DFT results

a-SiO₂ functionalized with OH at 4.1 groups/nm², Si atom (in a molecule with no bond to the surface; bonded to H and 3 N) of intact adsorbed SiH(NMe2)3, surface concentration Γ = 0.69 nm⁻² by HSE06 ΔSCF on r²SCAN+rVV10 geometries (remark: not checked against measurements; one small patch, and a learned potential made the glass; the surface is metastable, as it has a lower form) => core-level Si 2p3/2 binding-energy shift (relative to Si bonded to H and 3 N in gaseous SiH(NMe2)3) 0.58 eV